Calculated properties

When a cadmium-on-zinc substitution in Ca2Ag5Zn2 in No. 123 (substitution level 1/8) is calculated with r2SCAN, the electronic DOS in a window of about ±0.4 eV centered on the Fermi energy is 0.366 states/eV per atom.
We ran AM05 on Ta6FeAlGa in P-6 and found that its electronic DOS in a window of about ±0.4 eV centered on the Fermi energy is 0.643 states/eV per atom.
When a neutral interstitial hydrogen atom in ordered Hf2Sn0.5Ge0.5 in No. 124 (24-atom supercell) is calculated with TM, the electronic DOS in a window of about ±0.4 eV centered on the Fermi energy is 0.426 states/eV per atom.
When a neutral B interstitial in Hf5TiN6 in R32 (48-atom cell) is calculated with HSE06, the electronic DOS in a window of about ±0.4 eV centered on the Fermi energy is 0.221 states/eV per atom.